Simulation summary

Task: estimate the r2SCAN+D3(BJ) result for Sc2Mo2BC2 (space group P1).
Answer: density of states within about 0.4 eV of the Fermi energy 0.450 states/eV per atom

Q: What does HSE06 give for Cl on the S site (next to 3 In and 1 Rh) in RhIn2S4 (space group Imma) (1-in-16 replacement)?
A: The density of states within about 0.4 eV of the Fermi energy is 0.179 states/eV per atom.